When the Au-In-Sn compound Au4In3Sn3 (P2/c, monoclinic) is calculated with N12 (remark: doubtful: it includes the strain energy of another functional's geometry), the formation energy is -0.09 eV per atom. When the Ti-Ni-Pb compound TiNiPb (F-43m, cubic) (on the lattice of TiPtPb) is calculated with LDA (VWN), the largest local magnetic moment (spin contribution) is 0.000 μ_B. We ran r²SCAN+D3(BJ) on AgSeO2F (P2_1/m, monoclinic) and found that its calculated Eg^dir is 2.791 eV. We ran HSE06 on Gd2B3C2 (Cmmm, orthorhombic) (+0.75% uniaxial strain along [001]) and found that its calculated band-gap energy is 0.00 eV. When Li5PSe (P4/mmm, tetragonal) is calculated with PBEsol, the cell parameter a is 4.130 Å, the cell length c is 6.109 Å, the density is 2.305 g/cm³ and the mean nearest-neighbor separation is 2.552 Å. When the calcium aluminum chromium fluoride Ca2AlCrF10 (P-1, triclinic) is calculated with HSE06, the cell parameter a is 5.463 Å, the unit-cell edge length b is 5.493 Å, the cell length c is 7.466 Å, the density is 3.002 g/cm³, the mean nearest-neighbor separation is 1.895 Å and the minimum first-shell coordination distance d_min of Al is 1.762 Å. When Y2S2Se (Immm) is calculated with SOGGA11, the atomic volume is 28.2 Å^3/atom. We ran GW (G0W0@r²SCAN) on the strontium indium selenide Sr2In2Se5 (Ima2, orthorhombic) and found that its calculated band-gap energy is 0.98 eV. We ran rMS-RPBEl on the Co-Pt-Pd-Ni compound Co2PtPdNi4 (Pmm2, orthorhombic) and found that its calculated band-gap energy is 0.00 eV. When the Fe-Co-Pt-Ni compound Fe3CoPt2Ni2 (Pmmm, orthorhombic) (-0.75% uniaxial strain along [100]) is calculated with PBEsol, the D(E) averaged from about 0.2 eV below to about 0.2 eV above EF is 0.781 states/eV per atom, the spin polarisation near the Fermi level is -40.87 %, the largest local magnetic moment (spin contribution) is 2.790 μ_B, the elastic strain energy is 0.448 meV atom⁻¹ and the uniaxial normal stress (compression negative) is -1.403 GPa. We ran PET-OMAD-S (machine-learned potential) on the rubidium indium thallium selenide RbIn2TlSe4 (P-6m2, hexagonal) and found that its atomic volume is 27.2 Å^3/atom. When BiN2F5 (Immm) (-1.5% biaxial strain in the (100) plane) is calculated with HSE06+D3, the longest Bi–neighbour distance in the first coordination sphere is 2.138 Å and the (100) out-of-plane strain is 0.102 %.